Simulation summary

| Crystal | Symmetry | Case | Functional | Remark | Result |
|---|---|---|---|---|---|
| monoclinic HfO₂ | P2₁/c, no. 14 | F-for-O substitution complexed with a Lu-for-Hf substitution, energetically preferred configuration in each charge state | DD-r2SCAN | not checked against measurements | lowest principal value of the elastic dipole (positive if it expands the crystal) (charge 0) 3.5 eV; middle principal value of the elastic dipole (positive if it expands the crystal) (charge 0) 6.2 eV; highest principal value of the elastic dipole (positive if it expands the crystal) (charge 0) 9.7 eV |
| MgO | - | Sc-for-Mg substitution complexed with a Ti-for-Mg substitution, energetically preferred configuration in each charge state | DD-r2SCAN | the pair may not be bound; the supercell may bias an open shell's anisotropy; not checked against measurements | lowest principal value of the elastic dipole (positive if it expands the crystal) (charge +2, Fermi level at the valence band top) 8.2 eV; middle principal value of the elastic dipole (positive if it expands the crystal) (charge +2, Fermi level at the valence band top) 9.9 eV; highest principal value of the elastic dipole (positive if it expands the crystal) (charge +2, Fermi level at the valence band top) 10.3 eV |
| GaN | - | Al-for-Ga substitution complexed with the N self-interstitial, energetically preferred configuration in each charge state | DD-r2SCAN | not checked against measurements | lowest principal value of the elastic dipole (positive if it expands the crystal) (charge 0) 6.9 eV; middle principal value of the elastic dipole (positive if it expands the crystal) (charge 0) 10.1 eV; highest principal value of the elastic dipole (positive if it expands the crystal) (charge 0) 16.9 eV |
| 4H-SiC | P63mc | vanadium (V, which isn't a vacancy) on Si's site, in its lowest form at each charge | r2SCAN meta-GGA | not checked against measurements | lowest principal value of the elastic dipole (positive if it expands the crystal) (charge -1, Fermi level at the valence band top) 8.3 eV; middle principal value of the elastic dipole (positive if it expands the crystal) (charge -1, Fermi level at the valence band top) 8.3 eV; highest principal value of the elastic dipole (positive if it expands the crystal) (charge -1, Fermi level at the valence band top) 9.1 eV |
| alpha-Al₂O₃ | - | Cl-for-O substitution complexed with a La-for-Al substitution, energetically preferred configuration in each charge state | HSE06 hybrid DFT | not checked against measurements | lowest principal value of the elastic dipole (positive if it expands the crystal) (charge +1, Fermi level at the valence band top) 35.9 eV; middle principal value of the elastic dipole (positive if it expands the crystal) (charge +1, Fermi level at the valence band top) 48.7 eV; highest principal value of the elastic dipole (positive if it expands the crystal) (charge +1, Fermi level at the valence band top) 54.0 eV |
| orthorhombic Si₂N₂O | Cmc2₁, no. 36 | interstitial Al, ground-state configuration along the migration path | HSE06 hybrid DFT | not checked against measurements | lowest principal value of the elastic dipole (positive if it expands the crystal) (charge +3, Fermi level at the valence band top) -23.6 eV; middle principal value of the elastic dipole (positive if it expands the crystal) (charge +3, Fermi level at the valence band top) -21.1 eV; highest principal value of the elastic dipole (positive if it expands the crystal) (charge +3, Fermi level at the valence band top) -18.9 eV |
| α-quartz GeO₂ | - | interstitial Mo, ground-state configuration along the migration path | HSE06 hybrid DFT | a rival form or path lies close; the supercell may bias an open shell's anisotropy; not checked against measurements | lowest principal value of the elastic dipole (positive if it expands the crystal) (charge +2, Fermi level at the valence band top) 1.7 eV; middle principal value of the elastic dipole (positive if it expands the crystal) (charge +2, Fermi level at the valence band top) 6.7 eV; highest principal value of the elastic dipole (positive if it expands the crystal) (charge +2, Fermi level at the valence band top) 7.4 eV |
| AlN | - | Be-for-Al substitution complexed with a Ca-for-Al substitution, energetically preferred configuration in each charge state | r2SCAN meta-GGA | not checked against measurements | lowest principal value of the elastic dipole (positive if it expands the crystal) (charge 0) -0.7 eV; middle principal value of the elastic dipole (positive if it expands the crystal) (charge 0) 8.3 eV; highest principal value of the elastic dipole (positive if it expands the crystal) (charge 0) 16.3 eV |
| cubic Sc2O3 | Ia-3 | Mg on Sc's site next to a vacancy of Sc, in its lowest form at each charge | HSE06 hybrid DFT | the supercell may bias an open shell's anisotropy; not checked against measurements | lowest principal value of the elastic dipole (positive if it expands the crystal) (charge -1, Fermi level at the valence band top) -5.0 eV; middle principal value of the elastic dipole (positive if it expands the crystal) (charge -1, Fermi level at the valence band top) 6.1 eV; highest principal value of the elastic dipole (positive if it expands the crystal) (charge -1, Fermi level at the valence band top) 7.6 eV |
| fluorite CaF₂ | - | Na-for-Ca substitution complexed with a Na-for-Ca substitution, energetically preferred configuration in each charge state | HSE06 hybrid DFT | the spin is unsure; the supercell may bias an open shell's anisotropy; not checked against measurements | lowest principal value of the elastic dipole (positive if it expands the crystal) (charge +1, Fermi level at the valence band top) -3.2 eV; middle principal value of the elastic dipole (positive if it expands the crystal) (charge +1, Fermi level at the valence band top) 7.3 eV; highest principal value of the elastic dipole (positive if it expands the crystal) (charge +1, Fermi level at the valence band top) 9.4 eV |
| alpha-quartz SiO₂ | - | As-for-Si substitution complexed with a Ga-for-Si substitution, energetically preferred configuration in each charge state | DD-r2SCAN | the pair may not be bound; not checked against measurements | lowest principal value of the elastic dipole (positive if it expands the crystal) (charge -2, Fermi level at the valence band top) -1.5 eV; middle principal value of the elastic dipole (positive if it expands the crystal) (charge -2, Fermi level at the valence band top) 4.1 eV; highest principal value of the elastic dipole (positive if it expands the crystal) (charge -2, Fermi level at the valence band top) 15.8 eV |